Calculated properties

| Compound | System | Functional | Remark | Shortest Ru–Al bond length [Å] | Maximum bond distance r_max(Ru–Al) [Å] | Shortest Ru-Ru bond distance [Å] | Longest Ru–Ru bond length [Å] | Ru–O(ads) bond length [Å] |
|---|---|---|---|---|---|---|---|---|
| bare (110) face of RuAl | surface Ru atom (bonded to 6 Al and 4 Ru, and to O of the adsorbate; 0.1 Å above the adsorbate-free surface's top heavy atom) beside intact adsorbed WOCl4, coverage 1.00 per nm² | r2SCAN+rVV10 | at best metastable, as a reacted form is lower | 2.54 | 2.64 | 2.98 | 3.08 | 2.28 |